First-principles data

YMoW3Cu3O12 in R-3 | HSE03 | magnetic moment per atom: 0.00 μB per atom
VZr2Hf2N5 in C2/m | r2SCAN (remark: doubtful) | magnetic moment per atom: 0.15 μB per atom
(001) VSiO3 surface in C2/c, 5.0 Å film | r2SCAN (remark: not the ground state) | magnetic moment per atom: 0.40 μB per atom
(10-11) D019 Fe3Ge surface, 9.0 Å film | r2SCAN | magnetic moment per atom: 2.02 μB per atom
(100) Ni5Ge surface in C2/m, 14.7 Å film | HSE06 (remark: doubtful: the run may have ended in a false, metastable or unconverged electronic or spin state) | magnetic moment per atom: 0.55 μB per atom
NiPt2Fe3 in P4/mmm | LDA | magnetic moment per atom: 1.60 μB per atom
Pd2FeO6 in P-31m | rVV10 | magnetic moment per atom: 0.22 μB per atom
Mn3Mo2CrFe6 in Immm | r2SCAN (remark: doubtful) | magnetic moment per atom: 1.45 μB per atom